monoclinic Sr$_{2}$Zr$_{3}$O$_{8}$ [#12]
functional: r2SCAN meta-GGA
hole eff. mass (directional harmonic avg.): 2.258 m_e

orthorhombic Bi$_{3}$NbO$_{7}$ [#20], biaxial ε$_{∥}$ = +2.4%, (010) plane
functional: TM
hole eff. mass (directional harmonic avg.): 1.423 m_e

cubic Sr$_{2}$HfPtO$_{6}$ [#225], pressurized to 10 GPa
functional: r2SCAN meta-GGA
remark: doubtful
hole eff. mass (directional harmonic avg.): 1.585 m_e

massicot (PbO), pressurized to 2 GPa
functional: r2SCAN+D3(BJ)
remark: doubtful
hole eff. mass (directional harmonic avg.): 1.950 m_e